First-principles data

Within r2SCAN shifted to the HSE06 gap, Cs3(BF4)F2 [Cmc21] is found to have a direct absorption onset at α = 1 μm⁻¹ of 6.97 eV, a calculated offset of the absorption onset above the band gap of 0.22 eV, a direct absorption onset at α = 10 μm⁻¹ of 8.45 eV, an α at 589 nm (direct transitions only) of 0.00 per μm and a photovoltaic efficiency limit of a 0.5 μm film from direct optical transitions of 0.0 %.
Within DFT-r2SCAN, MgScZn [P63/mmc] is found to have a volume-normalised absorption cross-section of a small spherical particle in water over 400–700 nm of 19 μm²/μm³ and a volume-normalised absorption cross-section of a small spherical particle in water over 700–1350 nm of 8.3 μm²/μm³.
Ni2Zn5 [P4/mbm] was studied in DFT-r2SCAN, where its bulk modulus K equals 127 GPa.
Within DFT-r2SCAN, Sc3Pd2CuAl3 [P-62m] is found to have a ρλ along the worst axis of 21.1 ×10⁻¹⁶ Ω m².
Within r2SCAN+rVV10, ordered Sn0.25Ge0.75S [Pm] is found to have an elastic constant C44 of 25.9 GPa, an elastic constant C55 of 22.3 GPa, an elastic constant C66 of 41.0 GPa, an elastic constant C15 of -1.0 GPa, an elastic constant C25 of 1.2 GPa and an elastic constant C35 of 1.1 GPa.
Within DFT-r2SCAN, Al2Ga9Y3 [Immm] is found to have an ε″ (interband, 0.5 eV) of 103, an ε″ (interband, 0.75 eV) of 80, an ε″ (interband, 1 eV) of 66, an ε″ (interband, 1.25 eV) of 53, an ε″ (interband, 1.5 eV) of 41 and an ε″ (interband, 2 eV) of 30.
Na2PaTe4Y [P2/m] was studied in r2SCAN+rVV10, where its average volume per atom equals 31.3 Å³/atom.
HgMoO6Ti [P3] was studied in r2SCAN shifted to the HSE06 gap, where its RI (long-wavelength limit) equals 2.38, its electronic dielectric constant equals 5.68, its real part of the complex refractive index at 589 nm equals 2.51, its Δn (long-wavelength limit) equals 0.212, its birefringence at 589 nm equals 0.231 and its Abbe number (νd) equals 15.